DFT results

Formula & Space group & Case & Theory & Remark & Result \\
\hline
HfZrNiGeSi & Cm, no. 8 & - & DFT (PBEsol) & - & enthalpy of formation -0.91 eV atom⁻¹ \\
tantalum heminitride & P$\bar{3}$1m, no. 162 & Y at the Ta position, 1 out of 18 & r2SCAN+SOC & - & D(E) averaged from about 0.4 eV below to about 0.4 eV above E$_{F}$ 0.287 states/eV per atom \\
TaRuCoGa & F$\bar{4}$3m, no. 216 & (110) face, 8.5 Å thick film & DFT (PBEsol) & - & mean NN distance 2.502 angstrom; geometric slab thickness excluding atomic radii 6.796 angstrom; separation of the closest pair of atoms 2.438 angstrom \\
Pt4Ni3Pd3Cu2 & I4/mmm & - & DFT (r2SCAN) & doubtful: the result may have an error that comes from the set-up or the analysis & maximum phonon frequency at Γ (simulation cell) 286.6 1/cm \\
ordered NbS$_{0.5}$Se$_{1.5}$ & P$\bar{6}$m2, no. 187 & Ta at the Nb position (site 1 of 3), 1 out of 12 & r2SCAN+D3(BJ) & - & a-axis lattice constant 3.423 angstrom; c-axis length 25.49 angstrom; mean dopant–neighbour distance over the 6 closest atoms 2.483 angstrom; ΔV/V (per-atom volumes) -0.016 % \\
Nb$_{3}$Ga$_{2}$C & P4$_{1}$32, no. 213 & - & DFT (PBEsol) & - & cell volume per atom 14.4 A^3/atom \\
Sr$_{2}$Ir$_{4}$SnSb$_{3}$ & C222, no. 21 & - & DFT (r2SCAN) & - & a-axis lattice constant 6.335 angstrom; lattice parameter b 6.346 angstrom; c-axis length 10.91 angstrom \\
Nb2CN & P3m1 & neutral H interstitial, 32-atom cell, from the pure elements & DFT (PBEsol) & - & E$_{form}$ 1.57 eV \\